Calculated properties

[ωB97X-D3(BJ)] gaseous ZrCp2Cl2⁺, doublet, cation of: dichlorobis(cyclopentadienyl)zirconium: Cp-Zr-Cp angle = 119 degrees
[ωB97M-V//ωB97X-D3(BJ)] electron-impact dissociative attachment of BF₂Cl gas forming BFCl and F⁻ (remark: not checked against measurements): thermochemical threshold energy at 0 K = 3.94 eV
[CCSD(T)//ωB97X-D3(BJ)] gas-phase dissociation SiH3(dmae) → SiH2(dmae) + H, dmae: 2-dimethylaminoethoxo (remark: not checked against measurements): bond dissociation energy at 0 K = 3.86 eV
[harmonic transition-state theory on rev-vdW-DF2] AlH₂–N(CH₃)₃ bond cleavage in adsorbed AlH₂(N(CH₃)₃), leaving AlH₂* and N(CH₃)₃*, on the Al/Ir-terminated (110) surface of IrAl (remark: this method missed its lab check on barriers; a bond is so stretched that an adsorbate may be little more than its pieces; only an estimate, as no saddle converged): log10 of the forward rate constant in s⁻¹ (200 °C) = 5.2, log10 of the forward rate constant in s⁻¹ (300 °C) = 6.7, log10 of the forward rate constant in s⁻¹ (400 °C) = 7.8, log10 of the backward rate constant in s⁻¹ (300 °C, per site at unit coverages) = 7.8
[DD-r²SCAN] beta-gallium oxide, N(O), on the O site with 4 Ga neighbours at a mean 2.01 Å, net spin 1 μB at charge 0 and 0 μB at charge -1, in a metastable form at charge 0 (remark: such values missed their lab check): vertical emission energy if radiative (electron capture at charge 0) = 1.30 eV, vertical photoionization energy (electron release from charge -1) = 4.38 eV
[r²SCAN] amorphous In-Zn oxide (In:Zn = 1:2), Zn atom (bonded to 4 O; 1.99 Å from the defect) at an O vacancy (charge +2; the missing O was bonded to 1 In and 3 Zn; nearest metals Zn at 2.0 Å, Zn at 2.2 Å, In at 2.4 Å, Zn at 2.7 Å and Zn at 3.3 Å) (remark: such values missed their lab check; a learned potential made the glass; includes a lasting rearrangement of the glass): quadrupole coupling C_Q of ⁶⁷Zn = 43.9 MHz, field-gradient asymmetry η = 0.30
[r²SCAN + defect scattering theory] cubic zirconium trialuminide in Pm-3m, Cl(Zr) (remark: not checked against measurements): residual resistivity in the dilute limit = 9.77 μΩ cm per at.%
[r²SCAN+rVV10//rev-vdW-DF2] elementary step SiCl₃CH₂CHCH₂* → SiCl₂CH₂CHCH₂* + Cl* at the Co/Si-terminated (100) surface of CoSi (remark: the same calculation in rev-vdW-DF2 missed its lab check; DFT didn't follow the whole path; the slab's lower magnetic state isn't used): energy of the transition state relative to the gas-phase reactant = -1.56 eV
[PBEsol on rescaled r²SCAN geometries] hexagonal tantalum nitride in P-6m2, free-standing 0.72 nm thick (0001) film, 5 atomic layers, both faces Ta-terminated, with 6.7 O atoms/nm² adsorbed in an ordered layer on the top face, 300 K, current along [11-20] (remark: not checked against measurements; a slightly lower magnetic state may exist; for the clean film: functionals differ widely on its moments): ratio to the clean film's ballistic conductance (along the same crystal direction) = 0.934
[LAK + Landauer transport] O solute at the 52.2° asymmetric (3 -4 0)/(2 -11 10) boundary, Σ75, in FCC Cu, lowest arrangement found, 4.17 solute atoms per nm² (remark: the same calculation in r2SCAN missed its lab check on pure metals' clean boundaries; the solute changed the boundary's structure): specific resistance added to the clean boundary's = 0.496 fΩ m², specific resistance = 0.698 fΩ m², mean electron reflection probability = 44.9 %, Landauer conductance per area = 0.6430 ×10¹⁵ S/m²
[PBE0-D3(BJ)//ωB97X-D3(BJ)] gaseous BaI2, name: barium diiodide (remark: not checked against measurements): vertical ionization energy = 8.30 eV, adiabatic ionization energy (the cation is rearranged) = 7.71 eV, adiabatic electron affinity = 1.20 eV
[r²SCAN+rVV10//rev-vdW-DF2] reaction Mo(CH2CHCH2)(Cp)* → Mo(CH2CHCH2)* + (Cp)* on Mo(321) (remark: the same calculation in rev-vdW-DF2 missed its lab check; the barrier may be too low, as DFT didn't follow the whole path; the barrier may be far too high, as the path may not begin at the reactant's lowest pose): activation barrier from the adsorbed reactant = 1.05 eV